* MgTaCoZn (space group F-43m), (100) surface, no spin: DFT (r2SCAN) surface formation energy 1.34 J m⁻²
* Cr4Nb9S16 (space group C2): DFT (r2SCAN) mean atomic volume 17.2 Å³ per atom
* orthorhombic dichromium boride(131) surface: DFT (r2SCAN) surface formation energy 3.22 J m⁻²
* Cr3Se4 (space group Fd-3m): DFT (r2SCAN) mean atomic volume 21.2 Å³ per atom
* CdBeSe2 (space group I-42d): hybrid DFT (HSE06) mean atomic volume 22.1 Å³ per atom
* NiCr7N8 (space group P4/mmm): DFT (r2SCAN) formation energy -0.69 eV/atom
* rhombohedral RbGaSe₃ (space group R3̄): r2SCAN+rVV10 compression modulus 13 GPa
* triclinic CaBi₇V₈O₃₂ (space group P1), gap: HSE06, wavelength: 589, thickness: 500: an independent-particle absorption spectrum (r2SCAN, shifted to HSE06's gap) calculated blueshift of the optical absorption onset from the electronic band gap 0.07 eV, 589 nm refractive index 2.47, birefringence at 589 nm 0.043
* trigonal MgTiTeO₆ (space group P321): hybrid DFT (HSE06) calculated band gap Eg 4.17 eV
* cubic La₂Po₂O₇ (space group Fd3̄m): r2SCAN+rVV10 mean atomic volume 15.8 Å³ per atom
* BiAlO3 (space group Cmc21): DFT (r2SCAN) density ρ 7.78 g/cc, cohesive energy (E_coh) 5.09 eV/atom [experimental value: BiAlO3 (perovskite, R3c): density 8.201 g/cm³ (from unit-cell volume)]
* NaMgZn2InS5 (space group P21/m): DFT (r2SCAN) mean atomic volume 19.9 Å³ per atom